Computed values

compound, space group, system, theory, greatest distance moved by any host atom [angstrom]
Hg2ZnSeTe2, Imm2, "neutral Te interstitial, 30-atom cell", PBEsol, 2.887
In4AlPAs4, Cm, "neutral interstitial aluminum (Al_{i}), 30-atom supercell", PBE, 0.135
ordered MoSe1.5Te0.5, P3m1, "neutral copper interstitial defect (Cu_{i}), 24-atom supercell", PBE+D3(BJ), 0.119
diamond cubic Si, Fd-3m, "neutral Si interstitial, 54-atom cell", PBEsol, 0.111
MgZnSe2, R3m, "neutral Zn interstitial, 28-atom cell", PBEsol, 0.277
B2 NiAl, Pm-3m, "neutral B interstitial, 32-atom cell", r2SCAN, 0.392
1T-TiSe2, -, "neutral copper interstitial defect (Cu_{i}), biaxial ε_∥ = -3.6% on (0001), 27 atoms/cell", PBE+D3(BJ), 0.091
2H-WTe2, -, "neutral lithium interstitial defect (Li_{i}), biaxial ε_∥ = -1.5% on (0001), 24 atoms/cell", rev-vdW-DF2, 0.165
zinc-blende CdS, F-43m, "neutral hydrogen interstitial defect (H_{i}), 32-atom supercell", PBEsol, 0.452
Na5AgO2Te, P4/mmm, "neutral oxygen-site vacancy (V_{O}), 36-atom supercell", PBE, 0.164
ordered Na0.5K0.5Cl, P4/mmm, "neutral interstitial potassium (K_{i}), 32-atom supercell", r2SCAN, 0.991
niobium oxide (NbO2), I4_1/a, "neutral interstitial oxygen (O_{i}), 24-atom supercell", PBEsol, 1.161
Co, Fm-3m, "neutral C interstitial, 27-atom cell", r2SCAN, 0.096
Cu2O, Pn-3m, "neutral H interstitial, 24-atom cell", PBEsol, 0.294
SnGeSi10, Cm, "neutral interstitial germanium (Ge_{i}), 36-atom supercell", PBEsol, 0.128
face-centered cubic Sn, -, "neutral hydrogen interstitial defect (H_{i}), 27-atom supercell", PBE, 0.138
zirconium nitride (ZrN), P6_3/mmc, "neutral boron interstitial defect (B_{i}), 36-atom supercell", PBE, 1.549
yttrium niobium oxide (YNbO4), P2/c, "neutral yttrium on the niobium site (Y_{Nb}), 24-atom supercell", PBEsol, 0.346
gallium indium arsenide (Ga5InAs6), P3m1, "neutral lithium interstitial defect (Li_{i}), 36-atom supercell", r2SCAN, 0.081
ilmenite-type MnGeO3, -, "neutral hydrogen interstitial defect (H_{i}), 40-atom supercell", PBEsol, 0.517
SiO2, P6_322, "neutral copper interstitial defect (Cu_{i}), 36-atom supercell", PBE, 0.346
GeSiC2, P3m1, "neutral Si interstitial, 36-atom cell", PBEsol, 0.198
Cd3ZnS3Se, Ima2, "neutral oxygen interstitial defect (O_{i}), 32-atom supercell", PBEsol, 0.452
CdZnTe2, P3m1, "neutral O interstitial, 36-atom cell", PBE, 0.537